According to r2SCAN+D3(BJ), C$_{2}$H$_{12}$F$_{6}$N$_{6}$Ti [C2/m] (at a pressure of 8 GPa) has a lowest optical-branch frequency at the BZ center (negative for an imaginary mode) of 62.34 cm⁻¹.

At the hybrid DFT (HSE06) level, Sc2Te3 [Fddd] (+1.5% biaxial strain in the (100) plane) shows a distance from Te to its farthest first-shell neighbor of 2.981 Å and an out-of-plane strain normal to (100) of -0.930 %.

At the DFT (PBEsol) level, Sc$_{2}$GeSe$_{4}$ [Fd-3m] shows a lowest optical-branch frequency at the BZ center (negative for an imaginary mode) of 64.80 cm⁻¹.

According to PET-OMat-S (machine-learned potential), SnWSe$_{4}$ [C2/m] (remark: doubtful: it includes the strain energy of another functional's geometry) has an enthalpy of formation of -0.26 eV per atom.

At the DFT (PBEsol) level, ordered MgSe$_{0.125}$Te$_{0.875}$ [Pmm2] shows a lowest optical-branch frequency at the BZ center (negative for an imaginary mode) of 35.84 cm⁻¹, an orientationally averaged electronic relative permittivity ε$_{r}$,∞ of 5.542 and an isotropically averaged refractive index n(λ → ∞) of 2.354.

At the LAK level, Au$_{3}$Cu [Pmmn] (remark: doubtful: it includes the strain energy of another functional's geometry) shows an enthalpy of formation of 0.04 eV per atom. In the lab, Au3Cu (phase not stated) shows a formation enthalpy of -0.0417 eV/atom (298 K).

At the MACE-MPA-0 (machine-learned potential) level, Mn5In [Cmmm] (-1% uniaxial strain along [010]) shows a total energy per atom referenced to zero strain of 0.343 meV per atom and a uniaxial normal stress (compression negative) of -0.799 GPa.

At the DFT (PBEsol) level, HfV$_{2}$N$_{3}$ [P2$_{1}$/m] shows an incompressibility of 284 GPa.